r2SCAN gives an interstitial fluorine atom in gallium mononitride (charge -1, C3v symmetry, local vibrational mode: the 3rd highest of 4 found about its light atoms, 2-fold degenerate, in a phonon gap) (remark: further local modes may be missing) a proportion of the vibrational mode's kinetic energy localised on the fluorine of the defect of 0.68, a fractional contribution to the kinetic energy of the mode from one nitrogen atom located 2.30 Å from the defect fluorine of 0.04, a fraction of the mode's kinetic energy on an N atom 2.31 Å from the defect's F (larger fraction of 2 such atoms) of 0.04, a proportion of the vibrational mode's kinetic energy carried by an N neighbour 2.31 Å away from the F of the defect (lesser share of 2 such neighbours) of 0.04, a fractional contribution to the kinetic energy of the mode from one nitrogen atom located 2.42 Å from the defect fluorine of 0.03 and a fraction of the mode's kinetic energy on an N atom 2.43 Å from the defect's F (larger fraction of 2 such atoms) of 0.03.
r2SCAN gives C on Si's site next to Mg on Si's site in beta-Si3N4 [P63/m] (charge -2, C1 symmetry, local vibrational mode: the highest of 3 found about its light atoms, mainly a stretch of N-C) (remark: further local modes may be missing) a proportion of the vibrational mode's kinetic energy localised on the carbon of the defect of 0.58, a fractional contribution to the kinetic energy of the mode from one nitrogen atom located 1.32 Å from the defect carbon of 0.36 and a vibration angle of the defect's C atom with respect to the c-axis of 35 °.
r2SCAN gives an oxygen interstitial complexed with silicon-site carbon in quartz (silicon(IV) oxide) [P3221] (charge 0, C1 symmetry, local vibrational mode: the 4th highest of 5, in a phonon gap) a fraction of the mode's kinetic energy on an O atom 1.38 Å from the defect's C (larger fraction of 2 such atoms) of 0.27, a proportion of the vibrational mode's kinetic energy localised on the carbon of the defect of 0.19, a proportion of the vibrational mode's kinetic energy carried by an O neighbour 1.38 Å away from the C of the defect (lesser share of 2 such neighbours) of 0.18, a fractional contribution of a nearby silicon atom to the kinetic energy of the mode (greater of 2 such contributions) of 0.13, a fractional contribution of a nearby silicon atom to the kinetic energy of the mode (lesser of 2 such contributions) of 0.12 and a proportion of the vibrational mode's kinetic energy localised on the oxygen of the defect of 0.03.
r2SCAN gives an interstitial hydrogen atom complexed with oxygen-site carbon in monoclinic gallium sesquioxide (charge +1, at a 3-fold site of O, C1 symmetry, local vibrational mode: the highest of 4, mainly a stretch of O-H) a proportion of the vibrational mode's kinetic energy localised on the hydrogen of the defect of 0.92 and a fractional contribution to the kinetic energy of the mode from one oxygen atom located 1.04 Å from the defect hydrogen of 0.07.
r2SCAN gives hafnium-site strontium complexed with oxygen-site carbon in baddeleyite-type hafnium(IV) oxide (charge +2, at a 3-fold site of O, C1 symmetry, local vibrational mode: the 3rd highest of 3, mostly of atoms other than the defect's C) (remark: may lie within the host's longitudinal optical band) a fractional contribution to the kinetic energy of the mode from one oxygen atom located 1.30 Å from the defect carbon of 0.43, a fractional contribution to the kinetic energy of the mode from one oxygen atom located 1.35 Å from the defect carbon of 0.42 and a proportion of the vibrational mode's kinetic energy localised on the carbon of the defect of 0.10.
r2SCAN predicts that an interstitial hydrogen atom complexed with indium-site beryllium in indium monophosphide (charge 0, C3v symmetry, local vibrational mode: the 7th highest of 7 found about its light atoms, mostly of atoms other than the defect's H and Be, in a phonon gap) (remark: further local modes may be missing) has a kinetic energy distribution (KED) fraction for one phosphorus atom 1.42 Å from the defect's hydrogen of 0.70, a mode kinetic energy fraction on the top contributor of 3 nearby In atoms of 0.08, a modal KE fraction (nearby In, 2nd highest value of 3) of 0.07, a fractional contribution of a nearby indium atom to the kinetic energy of the mode (3rd highest of 3 such contributions) of 0.07 and a proportion of the vibrational mode's kinetic energy localised on the hydrogen of the defect of 0.02.
r2SCAN predicts that Na on Zn's site next to interstitial H in zinc-blende ZnS [F-43m] (charge 0, C3v symmetry, local vibrational mode: the 7th highest of 8, mostly of atoms other than the defect's H and Na, in a phonon gap) has a fraction of the mode's kinetic energy on a Zn atom 2.81 Å from the defect's Na atom (3rd largest fraction among 3 such atoms) of 0.07.
r2SCAN predicts that an interstitial hydrogen atom complexed with oxygen-site fluorine in alpha-aluminum(III) oxide [R-3c] (charge 0, C1 symmetry, local vibrational mode: the 2nd highest of 3) has a proportion of the vibrational mode's kinetic energy localised on the hydrogen of the defect of 0.93 and a vibration angle of the defect's H atom with respect to the c-axis of 76 °.
r2SCAN gives an interstitial hydrogen atom complexed with a silicon-on-carbon antisite defect in 4H-carborundum [P63mc] (4H polytype, charge +1, Cs symmetry, local vibrational mode: the 3rd highest of 3, mostly of atoms other than the defect's H, in a phonon gap) a kinetic energy distribution (KED) fraction for one silicon atom 1.48 Å from the defect's hydrogen of 0.37, a fractional contribution of a nearby silicon atom to the kinetic energy of the mode (greater of 2 such contributions) of 0.15, a fractional contribution of a nearby silicon atom to the kinetic energy of the mode (lesser of 2 such contributions) of 0.14 and a proportion of the vibrational mode's kinetic energy localised on the hydrogen of the defect of 0.06.
r2SCAN predicts that Ga on In's site next to interstitial O in bixbyite In2O3 [Ia-3] (charge +2, C1 symmetry, local vibrational mode: the highest of 2) has a proportion of the vibrational mode's kinetic energy localised on the oxygen of the defect of 0.53, a mode KE fraction on an O neighbour at 1.45 Å from the defect O (higher value of 2 such neighbours) of 0.24, a fraction of the mode's kinetic energy on an O atom 1.45 Å from the defect O (smaller fraction of 2 such atoms) of 0.23 and a tilt of the defect O atom's oscillation direction away from ⟨111⟩ of 22 °.
r2SCAN gives an interstitial hydrogen atom complexed with a vacancy on the hafnium sublattice in hafnium(IV) silicate [I41/amd] (charge -1, C1 symmetry, local vibrational mode: the 3rd highest of 3 found about its light atoms, in a phonon gap) (remark: further local modes may be missing; may lie within the host's longitudinal optical band) a squared amplitude of the normalized mass-weighted eigenvector on one O atom at a distance of 1.49 Å from the defect O of 0.38, a kinetic energy distribution (KED) fraction for one silicon atom in the vicinity of the defect of 0.28 and a proportion of the vibrational mode's kinetic energy localised on the oxygen of the defect of 0.18.
r2SCAN predicts that an interstitial hydrogen atom complexed with oxygen-site nitrogen in A-lanthanum sesquioxide (charge 0, at a 6-fold site of O, C3v symmetry, local vibrational mode: the highest of 2, mainly a stretch of N-H) has a proportion of the vibrational mode's kinetic energy localised on the hydrogen of the defect of 0.93, a proportion of the vibrational mode's kinetic energy localised on the nitrogen of the defect of 0.07 and a vibration angle of the defect's H atom with respect to the c-axis of 0 °.